Computed values

La₂RuPtSi₆ (lanthanum ruthenium platinum silicide) (Amm2) was studied in DFT (LDA), where its volume equals 17.6 Å³/atom.

Within DFT-r2SCAN, Al$_{4}$Nb$_{2}$Sc (I4/mmm) is found to have a density of 4.512 g/cm³, a mean distance to the nearest neighbour of 2.714 Å, a lattice constant a of 6.768 Å, a lattice constant c of 5.442 Å and a mean distance from the Nb site to its 10 nearest neighbours of 2.784 Å.

Within HSE03, VNbSiGe (Pmm2) is found to have a bulk modulus of 173 GPa.

Within DFT-HSE06, SnGe3O6 (R3) is found to have a computed band gap of 3.94 eV.

Within DFT-r2SCAN, ordered LaZnGe$_{0.5}$Sn$_{0.5}$ (P$\bar{6}$m2) is found to have a computed band gap of 0.00 eV.

Al$_{3}$Ir$_{2}$Rh (Cmmm) (-2% isotropic strain within the (001) plane) was studied in MACE-MPA-0 (machine-learned potential), where its energy relative to the unstrained cell equals 11.09 meV/atom and its mean in-plane stress, positive in tension equals -6.351 GPa.

PtSSe$_{3}$Ti (Pm) (+0.75% isotropic strain within the (100) plane) was studied in r2SCAN+D3(BJ), where its lattice constant a equals 5.841 Å, its lattice constant b equals 3.610 Å, its lattice constant c equals 6.000 Å, its density equals 6.720 g/cm³, its mean distance to the nearest neighbour equals 2.426 Å and its shortest distance from Ti to its first shell of neighbours equals 2.296 Å.

Within DFT-r2SCAN, InS$_{6}$Sc$_{3}$ (R3) is found to have a static dielectric constant of 20.8.

Within PET-OMat-S+D3(BJ) (machine-learned potential), AsAu$_{2}$InSe$_{4}$ (P1) is found to have a formation energy of -0.08 eV/atom.

Within DFT-r2SCAN, BeTe$_{2}$Zn (Pmn2$_{1}$) is found to have a lowest optical phonon at the zone centre (negative if imaginary) of 55.35 cm⁻¹, a mean electronic relative permittivity of 7.368 and a long-wavelength refractive index (mean over directions) of 2.715.

Within r2SCAN+D3(BJ), S$_{3}$SeTe$_{2}$Zr$_{3}$ (Cm) is found to have a lowest optical phonon at the zone centre (negative if imaginary) of 45.24 cm⁻¹.

As$_{2}$Cu$_{3}$Y (P$\bar{3}$m1) was studied in revTPSS, where its density of states within about 0.2 eV of the Fermi level equals 0.086 states/eV per atom.